1. monoclinic ordered Hf₂In₀.₅Al₀.₅ (space group C2/m, monoclinic): DFT (r2SCAN) optical absorption per unit volume of a small spherical particle in water between 400 and 700 nm 13 μm²/μm³, optical absorption per unit volume of a small spherical particle in water between 700 and 1350 nm 4.9 μm²/μm³
2. orthorhombic MgAmH₄ (space group Cmc2₁, orthorhombic): DFT (r2SCAN) average Bader charge of Am 1.39 e, average Bader charge of Mg 1.65 e, average Bader charge of H -0.76 e
3. monoclinic Zr₃Sc₇ (space group C2/m, monoclinic): DFT (r2SCAN) ρ 4.04 g/cm^3
4. monoclinic SnFeZnF₆ (space group C2, monoclinic): r2SCAN+U me* along c 0.57 m0, effective electron mass in the a direction 0.64 m0, electron effective mass along b 0.64 m0
5. monoclinic PtTa₃N (space group P2₁/m, monoclinic): DFT (r2SCAN) electronic DOS at the Fermi energy 0.54 per eV per atom
6. Fr2NpI6 (space group Fm-3m): r2SCAN+rVV10 shifted to the HSE06 gap direct optical absorption coefficient α at λ = 589 nm 0.00 per μm, photovoltaic efficiency limit of a 0.5 μm film from direct optical transitions 16.7 %
7. monoclinic Zn₂MoO₇Se (space group P2₁, monoclinic): DFT (r2SCAN) K0 47 GPa
8. orthorhombic Ni₃FeB₂ (space group Fmm2, orthorhombic): DFT (r2SCAN) optical absorption per unit volume of a small spherical particle in water between 400 and 700 nm 14 μm²/μm³, optical absorption per unit volume of a small spherical particle in water between 700 and 1350 nm 5.3 μm²/μm³
9. trigonal BeRhKH₆ (space group P312, trigonal): DFT (r2SCAN) ab-plane hole mass 0.75 m0, effective mass of holes in the c direction 3.9 m0
10. monoclinic PdZnAgF₆ (space group C2/c, monoclinic): DFT (r2SCAN) elastic stiffness constant C44 18.9 GPa, elastic stiffness constant C55 14.9 GPa, elastic stiffness constant C66 14.0 GPa, elastic stiffness constant C15 -3.1 GPa, elastic stiffness constant C25 8.9 GPa, elastic stiffness constant C35 0.4 GPa
11. monoclinic InTaTi₄ (space group C2/m, monoclinic): DFT (r2SCAN) enthalpy of formation -0.08 eV per atom
12. MnPd6Zn5 (space group Cmmm): DFT (r2SCAN) EFG Vzz (Mn) -1.51 ×10²¹ V/m², η of the EFG at Mn 0.00, absolute value of the nuclear quadrupole coupling constant of manganese 12.0 MHz, highest ν_NQR(Mn) 3.61 MHz